Calculated properties

scheelite-type thorium germanate (+1.5% (001) biaxial strain) was studied in LDA, where its electron effective mass equals 0.55 m0.
silver tetrathiophosphate (Pmn21, No. 31) (+1.2% (001) biaxial strain) was studied in PBEsol, where its electron effective mass equals 0.20 m0.
A two-dimensional structure of indium(I) iodide was studied in WC, where its electron effective mass equals 0.23 m0.
GaAl5P3As3 (P3m1) (-2% biaxial strain in the (0001) plane) was studied in PBEsol+D3(BJ), where its electron effective mass equals 0.31 m0.